According to r²SCAN+rVV10, the reaction O-SiHMe(OEt)* + H2O → O-SiHMe(OH)* + EtOH (co-reactant's ligand exchange; following O-H* + SiHMe(OEt)2 → O-SiHMe(OEt)* + EtOH; the grafted Si is bonded to one O of the surface) on α-cristobalite SiO2(101) at a hydroxyl coverage of 4.9 nm⁻² (one OH per silanol Si) (cell area 1.63 nm²) has an E_HOMO − E_vac of the slab before the reaction step of -7.19 eV, a position of the initial slab's lowest empty electronic state relative to E_vac of -1.14 eV and an out-of-plane dipole moment change per cell from the starting surface to the transition state (outward positive) of -0.10 e Å.